DFT results

Formula & Symmetry & Functional & Remark & m$_{h}$* (harmonic average over directions) [m_e] \\
\hline
NaBaCdSb & F-43m & LDA & doubtful & 0.740 \\